Calculated properties

Formula & Symmetry & Case & Functional & Remark & Substitution energy [eV] \\
\hline
Ca4Zn2Al & R-3m & Si_Al center, 1 in 4 & BLYP & doubtful: it includes the strain energy of another functional's geometry & -0.14 \\